Calculated properties

As measured, Al2O3 (phase not stated) has a mean surface energy of 0.905 J/m² (polycrystal). MACE-MPA-0 (machine-learned potential) gives the (10-10) surface of Al2O3 (P63/mmc) (7.8 Å film) a surface energy per unit area of 1.35 J m⁻². PBEsol predicts that Pt₇Au₂ (No. 162) has a volume per atom of 15.4 Å³ per atom. HSE06 gives K2TeI4 (I4/mmm) a Hill shear modulus of 3.68 GPa, a Hill Young's modulus E_H of 9.54 GPa, an elastic constant C11 of 21.02 GPa, an elastic constant C12 of 3.90 GPa, an elastic constant C13 of 2.36 GPa and an elastic constant C33 of 13.25 GPa. In the lab, undoped Mg3V2O8 (Cmce) shows an optical gap of 3.85 eV (fundamental absorption boundary, optical absorption). PBE0 predicts that As incorporated on the O sublattice (As(O)) (site 1 of 3) in Mg₃V₂O₈ (No. 64) (1 out of 16) (remark: doubtful) has a calculated largest spacing between adjacent energy levels near the Fermi level of 1.691 eV. HLE17 predicts that Na substituting for Mg in bridgmanite (MgSiO3) (Pnma) (1 in 8) has a total spin magnetic moment of the cell of 0.996 μ_B and a maximum local spin moment of 0.105 μ_B. MS-PBEl gives Ta₅Au (No. 65) a density of states N(E) averaged over approximately E_F ± 0.4 eV of 0.898 states/eV per atom. LDA predicts that Sb incorporated on the Ta sublattice (Sb(Ta)) in TaNb₂MoS₈ (No. 187) (1 out of 4) (remark: doubtful: it includes the strain energy of another functional's geometry) has a ΔE_sub of 4.91 eV. PET-OMat-S (machine-learned potential) gives a neutral B vacancy (V(B)) (site 1 of 2) in CaCr₂B₆ (No. 71) (27-atom supercell, elemental reference states) a ΔE_f of 1.93 eV. WC gives a (100) slab of TiCu₂ (No. 63) (d_slab = 3.9 Å) (remark: doubtful: it includes the strain energy of another functional's geometry) a surface energy per unit area of 2.34 J m⁻². r2SCAN predicts that ordered Mn₅Ge₁.₅Si₁.₅ (No. 189) has a density of states N(E) averaged over approximately E_F ± 0.4 eV of 0.418 states/eV per atom, a spin polarization near E_F of -22.75 % and a maximum local spin moment of 3.435 μ_B. optB88-vdW predicts that a (11-20) slab of ordered Hf₂In₀.₅Ga₀.₅N (No. 187) (d_slab = 6.4 Å) has a calculated VBM–CBM gap of 0.00 eV. LDA gives a (11-20) slab of Mg₃Au₂Ag₂ (No. 166) (d_slab = 9.2 Å) (remark: doubtful: it includes the strain energy of another functional's geometry) a surface energy per unit area of 1.28 J m⁻². LDA predicts that the (010) surface of Mg2C3 (C2/m) (11.6 Å film) has an electron affinity of 2.84 eV. HSE06 predicts that Ti incorporated on the Zr sublattice (Ti(Zr)) (next to 3 N) in Zr₃CN (No. 160) (1 out of 21) has a density of states N(E) averaged over approximately E_F ± 0.4 eV of 0.352 states/eV per atom, a spin polarization near E_F of -18.73 %, a total spin magnetic moment of the cell of 3.538 μ_B and a maximum local spin moment of 0.161 μ_B. r2SCAN predicts that MgAg₅ (No. 38) has a density of states N(E) averaged over approximately E_F ± 0.4 eV of 0.264 states/eV per atom. HISS predicts that a (010) slab of Ag₂Cu₇Al₃ (No. 44) (d_slab = 16.6 Å) has a density of states N(E) averaged over approximately E_F ± 0.2 eV of 0.209 states/eV per atom. PET-OMAD-S (machine-learned potential) predicts that ordered HgSi₀.₂₅Ge₀.₇₅S (No. 8) has a ΔH_f of -0.16 eV atom⁻¹. LDA gives Co₆Mg₃AlSi₂ (No. 71) a density of states N(E) averaged over approximately E_F ± 0.4 eV of 0.396 states/eV per atom. PBEsol predicts that a (010) slab of ordered BeHg₀.₅Zn₀.₅Se₂ (No. 8) (d_slab = 5.8 Å) has a calculated direct gap E_g,dir of 1.806 eV. PBEsol gives a neutral Al antisite on the Mn site (Al(Mn)) (next to 6 Mn) in Hf₂NbMn₈Al (No. 156) (36-atom supercell, elemental reference states) a ΔE_f of 0.22 eV. r2SCAN+SOC gives the (001) surface of Ba2TaS2Se2 (I4/mmm) (16.1 Å film) (remark: doubtful: it includes the strain energy of another functional's geometry) a surface energy per unit area of 0.28 J m⁻². r2SCAN gives a (110) slab of Pd₂NiTe₄ (No. 12) (d_slab = 7.6 Å) a WF of 4.80 eV. HSE06 gives BaAgAl₂ (No. 12) a calculated VBM–CBM gap of 0.00 eV. rVV10 predicts that an ultrathin sheet of InGa₅Se₅S (No. 8) (1 layer thick) (remark: doubtful) has a harmonic mean of the directional hole effective masses of 3.538 m_e.